Simulation summary

## M-fergusonite LuNbO4, substitutional La impurity at the Lu site (La_Lu), 1 in every 4 substituted
HSE06 results
computed largest energy gap near the Fermi level: 5.271 eV
computed electronic gap between occupied and empty levels: 5.271 eV

## MgIn2GeO6 (No. 146)
r²SCAN results
cell length a: 5.248 Å
unit-cell parameter c: 13.84 Å

## Ba4Bi2O (No. 11), neutral O vacancy (V_O), 28-atom simulation cell, with respect to the elemental phases
r²SCAN results
E_form: 6.1 eV

## La2Pt3PdSn2 (No. 156)
PBEsol results
near-Fermi-level density of states (DOS, window half-width ≈ 0.4 eV): 0.579 states/eV per atom

## TlInTe (No. 36)
LDA results
remark: doubtful: it includes the strain energy of another functional's geometry
In2Te–Tl2Te mixing energy (P63/mmc endmembers as reference): 0.811 meV/atom

## (110) Ca2YAg surface (No. 99), 5.2 Å slab
r²SCAN results
near-Fermi-level density of states (DOS, window half-width ≈ 0.2 eV): 0.907 states/eV per atom

## Sc2Pd5PtSi (No. 8)
r²SCAN results
atomic volume: 16 Å3/atom

## InGa6P7 (No. 160)
HISS results
computed largest energy gap near the Fermi level: 2.241 eV
computed electronic gap between occupied and empty levels: 2.241 eV

## SnGe5SeTe5 (No. 1), substitutional Cu impurity at the Sn site (Cu_Sn), 1 in every 4 substituted
r²SCAN results
remark: doubtful
substitution energy: 0.5 eV

## Al4CO4 (No. 36), substitutional S impurity at the C site (S_C), 1 in every 4 substituted
r²SCAN results
substitution energy: 3.2 eV

## Hf2TiPd4As4 (No. 1), substitutional Lu impurity at the Hf site (Lu_Hf) (15-fold site), 1 in every 6 substituted
HSE06 results
computed electronic gap between occupied and empty levels: 0.000 eV

## CaS2 (No. 71)
PBEsol results
atomic volume: 23 Å3/atom

## SnTeS4 (No. 31), 2D slab, 2-layer slab
LDA results
hole effective mass (harmonic mean over directions): 0.541 mₑ

## (100) Nb2TiMoC4 surface (No. 119), 8.8 Å slab
r2SCAN+D3(BJ)-ATM results
vacuum work function: 3.7 eV

## Mg4Rh2Ag3 (No. 164)
PET-MAD-S 1.6 (machine-learned potential) results
B0: 94 GPa

## Sc2MoSi2 (No. 127)
LDA results
near-Fermi-level density of states (DOS, window half-width ≈ 0.4 eV): 0.647 states/eV per atom